Simulation summary

Cmce Ta₃I₇(110)/P-3m1 HfS₂(0001) interface / r2SCAN+rVV10 with HSE06 band edges / VBO (film relative to the substrate): 1.37 eV / CBO (film relative to the substrate): 0.771 eV
P-3m1 SrMg₂Sb₂(0001)/P-3m1 CaMg₂Sb₂(0001) interface, coincidence cell 2 / r2SCAN+rVV10 with HSE06 band edges / VBO (film relative to the substrate): -0.0877 eV / CBO (film relative to the substrate): 0.0327 eV
P2₁/c La₂SiO₅(100)/I-42d CuGaSe₂(101) interface / r2SCAN+rVV10 with HSE06 band edges / VBO (film relative to the substrate): -2.08 eV / CBO (film relative to the substrate): 2.80 eV
Pbcn MgNb₂O₆(010)/R-3c Al₂O₃(01-12) interface / r2SCAN+rVV10 with HSE06 band edges / VBO (film relative to the substrate): -0.655 eV / CBO (film relative to the substrate): -3.67 eV
F-43m AlAs(100) on I-42m Cu2CdGeSe4(001) / r2SCAN+rVV10 with HSE06 band edges / VBO (film relative to the substrate): 0.632 eV / CBO (film relative to the substrate): 1.78 eV
I-42d AgAlTe₂(101)/Pm-3m CsHgF₃(110) interface / r2SCAN+rVV10 with HSE06 band edges / VBO (film relative to the substrate): 2.19 eV / CBO (film relative to the substrate): 1.82 eV
R-3c IrF₃(01-12)/Pnma SrCO₃(101) interface, coincidence cell 2 / r2SCAN+rVV10 with HSE06 band edges / VBO (film relative to the substrate): 1.65 eV / CBO (film relative to the substrate): -1.52 eV
F-43m BeS(110) on I-42d CuAlTe2(110) / r2SCAN+rVV10 with HSE06 band edges / VBO (film relative to the substrate): -1.89 eV / CBO (film relative to the substrate): 0.0763 eV
Immm K₂PtS₂(011)/P-3m1 CaMg₂As₂(10-11) interface / r2SCAN+rVV10 with HSE06 band edges / VBO (film relative to the substrate): -0.707 eV / CBO (film relative to the substrate): -0.145 eV
R-3m KDyS₂(10-14)/Immm CsO(011) interface / r2SCAN+rVV10 with HSE06 band edges (remark: 4f levels left out) / VBO (film relative to the substrate): -2.24 eV / CBO (film relative to the substrate): -2.30 eV
P-1 CaGe2O5(010) on R-3c Al2O3(01-12), fit 2 / r2SCAN+rVV10 with HSE06 band edges / VBO (film relative to the substrate): -0.712 eV / CBO (film relative to the substrate): -4.24 eV
P-4m2 Si3Ge(110) [diamond structure (100)] on Cmc21 SrBi2Ta2O9(100) / r2SCAN+rVV10 with HSE06 band edges / VBO (film relative to the substrate): 2.91 eV / CBO (film relative to the substrate): 0.00350 eV